First-principles data

cubic KTlCl2 (Fm-3m, No. 225) was studied in DFT (r2SCAN), where its direction-averaged hole mass m_h (harmonic mean) equals 1.478 mₑ. Within HISS, Ba4Se2IBr (P2/m) is found to have a DOS near E_F (about ±0.4 eV) of 0.410 states/eV per atom. wolframite InTaO4 (P2/c) was studied in DD-PBE0, where its calculated widest DOS gap near the Fermi level E_F equals 5.832 eV and its calculated electronic gap between occupied and empty levels equals 5.832 eV. The (110) surface of AgCu5 (P4/mmm) (7.5 Å film) was studied in r2SCAN+SOC (remark: doubtful: it includes the strain energy of another functional's geometry), where its specific surface energy equals 1.5 J m⁻².